formula, case, functional, remark, "E_final − [E(isolated neutral passivated site) + E(H2O, gas)] [eV]"
SiO2 on Si0.75Ge0.25(110) with the in-plane lattice parameter of the Si0.75Ge0.25 fixed to that of Si, "Si dangling bond (backed by three Si, a centre of the Pb family) near the interface, 0.7 Å into the Si0.75Ge0.25 from interface 2, total charge 0, reaction: Si-H + H2O → Si-OH + H2", HISS, one path at one site in one model; the bonds that change differ from those named; the products have a lower arrangement; not checked against measurements, 0.88